Crystal; Space group; System; Functional; Remark; Result; measured
Ti6TaVC4; Cm; at 9 GPa; GGA-PBE; -; N(E) within ~0.4 eV of EF 0.620 states/eV per atom; -
hexagonal CuSe; -; -; GGA-PBE; -; N(E) within ~0.4 eV of EF 0.331 states/eV per atom; -
HfTi3N2; Pmn21; -; r2SCAN meta-GGA; -; N(E) within ~0.4 eV of EF 0.465 states/eV per atom; -
InAuO; P4̄2m; -; rev-vdW-DF2; -; N(E) within ~0.4 eV of EF 0.215 states/eV per atom; -
NbWSe₄; P3̄m1; -0.8% isotropic strain within the (0001) plane; rev-vdW-DF2; -; "N(E) within ~0.4 eV of EF 0.416 states/eV per atom; E(ε) − E(0) 1.872 meV atom⁻¹; average in-plane stress (σxx + σyy)/2 (tensile > 0) -1.676 GPa"; -
InB₅N₅Sb; P3m1; -; rVV10; -; N(E) within ~0.4 eV of EF 0.194 states/eV per atom; -
In₄Al₂As₃Sb₃; Amm2; at 3 GPa; AM05; -; N(E) within ~0.4 eV of EF 0.303 states/eV per atom; -
Sn₂Si₄C₃Ge₃; P3m1; -; rev-vdW-DF2; -; N(E) within ~0.4 eV of EF 0.194 states/eV per atom; -
Mg₁₀TlCd; C2; -; GGA-PBE; -; N(E) within ~0.4 eV of EF 0.391 states/eV per atom; -
Ta₄NbVN₆; P6̄; at 7.5 GPa; LAK; -; N(E) within ~0.4 eV of EF 0.141 states/eV per atom; -
TiMo₂SnS₈; C2/m; -0.8% isotropic strain within the (001) plane; GGA-PBE; -; "N(E) within ~0.4 eV of EF 0.487 states/eV per atom; E(ε) − E(0) 1.014 meV atom⁻¹; average in-plane stress (σxx + σyy)/2 (tensile > 0) -0.819 GPa"; -
Mo₃VSe₈; Pmm2; shear strain of +4.5% between the [001] and [010] directions; r²SCAN+D3(BJ); -; "N(E) within ~0.4 eV of EF 0.266 states/eV per atom; E(ε) − E(0) 1.793 meV atom⁻¹; shear stress τ 0.554 GPa"; -
Pt₂AgCuAl₁₂; P3m1; at 20 GPa; rSCAN; -; N(E) within ~0.4 eV of EF 0.301 states/eV per atom; -
NiFe; Fd3̄m; -; DFT-LDA; -; "N(E) within ~0.4 eV of EF 1.382 states/eV per atom; spin polarisation of the electronic states near the Fermi level -26.29 %; max. atomic spin moment ms 2.160 μ_B"; Fe0.5Ni0.5 (alloy, Fm-3m): ordered moment 2.6 μB (for Fe, neutron diffraction and magnetometry)
Ta₂Al₃C₄; P6₃/mmc; +1% axial strain in the [11̄00] direction; r2SCAN meta-GGA; -; "N(E) within ~0.4 eV of EF 0.131 states/eV per atom; E(ε) − E(0) 1.315 meV atom⁻¹; uniaxial stress σ (positive in tension) 3.688 GPa"; -
PbGe₁₅; P3m1; -; GFN1-xTB (tight binding); -; N(E) within ~0.4 eV of EF 0.113 states/eV per atom; -
Ag₅SnPbO₆; P312; -; GGA-PBE; -; N(E) within ~0.4 eV of EF 0.126 states/eV per atom; -
HfWN₂; P6̄; +2.25% biaxial strain parallel to (0001), zero out-of-plane strain; GGA-PBEsol; -; "N(E) within ~0.4 eV of EF 0.170 states/eV per atom; E(ε) − E(0) 24.62 meV atom⁻¹; average in-plane stress (σxx + σyy)/2 (tensile > 0) 14.80 GPa"; -
MoAsI; Pnma; +1% biaxial strain in the (001) plane, other dimensions held; PBE+D3(BJ); -; "N(E) within ~0.4 eV of EF 0.605 states/eV per atom; E(ε) − E(0) 2.237 meV atom⁻¹; average in-plane stress (σxx + σyy)/2 (tensile > 0) 1.549 GPa"; -
NbTi3O8; P63mc; -; rev-vdW-DF2; doubtful; N(E) within ~0.4 eV of EF 0.324 states/eV per atom; -
MnNi₂Si; Fm3̄m; -; PW91; doubtful: the average over energy may be far from the value at the Fermi level itself, and can even change the other way; N(E) within ~0.4 eV of EF 0.650 states/eV per atom; -
Nb₅Si₃; P6₃/mcm; -; GGA-PBE; doubtful: the average over energy may be far from the value at the Fermi level itself, and can even change the other way; N(E) within ~0.4 eV of EF 0.704 states/eV per atom; -
Sn5Cd3O8; P4mm; -; LDA+U; -; N(E) within ~0.4 eV of EF 0.308 states/eV per atom; -
NbVO₄; Pmn2₁; -; PBE+U; -; "N(E) within ~0.4 eV of EF 0.213 states/eV per atom; spin polarisation of the electronic states near the Fermi level 56.11 %; max. atomic spin moment ms 1.808 μ_B"; -
Co3NiSi8; I4/mmm; -0.75% uniaxial strain along [110]; r2SCAN meta-GGA; -; N(E) within ~0.4 eV of EF 0.257 states/eV per atom; -
Pt₂SSe₃; P1̄; -; PBE+D3(BJ); -; "N(E) within ~0.4 eV of EF 0.231 states/eV per atom; configurational energy (Pm ordering taken as zero) 0.264 meV atom⁻¹"; -
CaNi4O8; R-3m; -1.2% biaxial strain in the (0001) plane; GGA-PBE; doubtful; "N(E) within ~0.4 eV of EF 0.505 states/eV per atom; spin polarisation of the electronic states near the Fermi level 40.16 %"; -
RuCo₂Ni₂Si₁₀; R3̄m; +2% isotropic strain within the (0001) plane; GGA-PBEsol; -; "N(E) within ~0.4 eV of EF 0.298 states/eV per atom; E(ε) − E(0) 9.897 meV atom⁻¹; average in-plane stress (σxx + σyy)/2 (tensile > 0) 5.571 GPa"; -
BaCoO₂; P3₁21; -; GGA-PBEsol; -; "N(E) within ~0.4 eV of EF 0.587 states/eV per atom; spin polarisation of the electronic states near the Fermi level -82.41 %; max. atomic spin moment ms 2.336 μ_B"; -
SnCSe₄; C2/m; -; r2SCAN meta-GGA; -; N(E) within ~0.4 eV of EF 0.343 states/eV per atom; -
Sc₂TeSe; P3m1; -1.6% isotropic strain within the (0001) plane; PBE+D3(BJ); doubtful: the average over energy may be far from the value at the Fermi level itself, and can even change the other way; N(E) within ~0.4 eV of EF 0.590 states/eV per atom; -
Ge₃Si₃C; Cm; +2% axial strain in the [001] direction; AM05; -; N(E) within ~0.4 eV of EF 0.082 states/eV per atom; -